Simulation summary

Calculations on Sr₈Hf₇VN₁₆ (No. 12) with GGA-PBEsol yield a formation energy per atom of -1.40 eV atom⁻¹.